formula; symmetry; case; method; remark; enthalpy of formation [eV per atom]
orthorhombic Sr2PdPtSn6; Amm2; -; DFT-PBEsol; -; -0.6
hexagonal V2Nb3N5; P-6m2; -; DFT-HSE06; doubtful: it includes the strain energy of another functional's geometry; -1.2
rhombohedral Hf2CSn; R-3m; -; DFT-PBEsol; -; -0.8
rhombohedral SrCu4P2; R-3m; -; DFT-PBEsol; -; -0.4
trigonal BaCaAu2P2; P-3m1; -; r²SCAN-L; -; -0.9
monoclinic InSbS4; P2/m; -; r²SCAN+D3(BJ); -; -0.5
monoclinic Ag2Sb2O7; C2/m; -; r²SCAN+rVV10; -; -0.9
hexagonal HfNi6Ge; P-6m2; -; AM05; -; -0.3
monoclinic Ga5N4Sb; Cm; -; DFT-r2SCAN; -; -0.2
monoclinic ZnHgSSe; Cc; -; MACE-MPA-0 (machine-learned potential); -; -0.5
orthorhombic KAlSeTe; I212121; -; PET-MAD-S 1.6 (machine-learned potential); -; -1.1
trigonal SrMg2AsP; P3m1; (3,3) superlattice; PBEsol+D3; -; -1.0
tetragonal CaRhZn5; P4/mmm; -; DFT (LDA); -; -0.2
monoclinic Y4Ge2Br3Cl; Cm; -; DFT-r2SCAN; doubtful: it includes the strain energy of another functional's geometry; -1.8
InGa5Sb5As; P3m1; -; rSCAN; doubtful: it includes the strain energy of another functional's geometry; -0.2
Co2AuIn; P4/mmm; -; MACE-MPA-0 (machine-learned potential); -; 0.2
monoclinic Ba4MgCdBi4; Cm; -; DFT-PBEsol; -; -0.8
monoclinic In4Al3P6Bi; Cm; -; PET-MAD-S 1.6 (machine-learned potential); -; -0.4
orthorhombic Mg2PtO4; Pbam; -; DFT-r2SCAN; -; -2.0
rhombohedral Sc2GeTe4; R-3m; -; r²SCAN+D3(BJ); -; -0.4
monoclinic NbSe2Cl2; C2/m; -; r²SCAN+D3(BJ); -; -1.1
orthorhombic Cd2HgZnSTe3; Amm2; -; DFT-r2SCAN; -; -0.5
Sr2YScAg4Zn2; C222; -; DFT-PBEsol; -; -0.2
orthorhombic CoNi2IrAl4; Pmmm; -; DFT-PBEsol; -; -0.7
tetragonal NaCuC2; P4/mmm; -; DFT-PBEsol; -; 0.4
tetragonal MgCu2SiS4; I-42m; -; mBEEF; -; -0.8
orthorhombic AuP; Imma; -; OFR2; -; -0.1
orthorhombic Ag2SnSe3; Imm2; -; MS-B86bl; -; -0.2
Ti3W2; R-3m; -; BEEF-vdW; -; 0.0
monoclinic K3BAs2; C2/c; -; MACE-MPA-0 (machine-learned potential); -; -0.4
rhombohedral NaKSe; R-3m; -; DFT (LDA); -; -0.7
monoclinic CoRh3As4; Pm; -; DFT-r2SCAN; -; -0.4